Compound  Space group  Functional  Result
YScC  P3m1  r²SCAN+rVV10  layer thickness between outermost atomic planes 2.52 Å; layer strain upon isolation from the bulk 0.5 %; stacking period per layer in the parent crystal 5.94 Å; closest interlayer contact distance 3.91 Å
ThICl  P2₁/m, No. 11  r²SCAN+rVV10  layer thickness between outermost atomic planes 4.74 Å; layer strain upon isolation from the bulk 0.0 %; stacking period per layer in the parent crystal 7.90 Å; closest interlayer contact distance 3.84 Å
SbTe₂  P3̄m1, No. 164  r²SCAN+rVV10  layer thickness between outermost atomic planes 3.64 Å; layer strain upon isolation from the bulk -1.0 %; stacking period per layer in the parent crystal 6.48 Å; closest interlayer contact distance 3.66 Å
C₂₂H₂₄Er₂O₁₆  P1̄, No. 2  r²SCAN+rVV10  layer thickness between outermost atomic planes 12.48 Å; stacking period per layer in the parent crystal 9.24 Å; closest interlayer contact distance 1.64 Å
Pu₂TeI₂  R3̄m, No. 166  r²SCAN+rVV10  layer thickness between outermost atomic planes 7.60 Å; layer strain upon isolation from the bulk 0.0 %; stacking period per layer in the parent crystal 10.90 Å; closest interlayer contact distance 4.18 Å
SrS₂O₆  R3, No. 146  r²SCAN+rVV10  layer thickness between outermost atomic planes 2.87 Å; layer strain upon isolation from the bulk 0.9 %; stacking period per layer in the parent crystal 5.49 Å; closest interlayer contact distance 3.18 Å
Bi(HSeO₃)(SeO₃)  Cc, No. 9  r²SCAN+rVV10  layer thickness between outermost atomic planes 6.07 Å; stacking period per layer in the parent crystal 7.52 Å; closest interlayer contact distance 1.71 Å
Sr₃Cu₂O₄Br₂  I4/mmm, No. 139  r²SCAN+rVV10  layer thickness between outermost atomic planes 9.66 Å; layer strain upon isolation from the bulk -0.3 %; stacking period per layer in the parent crystal 12.11 Å; closest interlayer contact distance 3.78 Å